DFT results

With DFT (r2SCAN), we obtain for N on O's site next to interstitial F in InGaZnO4 [P2/m] (with its cations ordered, in its lowest form at each charge) (remark: the pair may not be bound; its two charges lie on unlike sites or axes; not checked against measurements) a (-/2-) charge transition level above the VBM of 1.67 eV, a pressure coefficient of the (-1/-2) transition level relative to the valence band maximum of -2 meV/GPa and a d[EC − ε(-1/-2)]/dP of 22 meV/GPa.

With PBEsol on HSE06 geometries, we obtain for the F_O–F_i center in alpha-quartz silicon(IV) oxide [P3221] (charge -1, spin 1/2, about C1 symmetry, nucleus: F with 1 Si at 1.74 Å, part of the defect, 2.19 Å from the atom with the most spin) (remark: this charge is never the stable one; in a test radical the isotropic part was over 25% off the all-electron value) an a_iso(¹⁹F) of 471 MHz and a ¹⁹F dipolar hyperfine coupling T (A∥ = A_iso + 2T) of 164 MHz.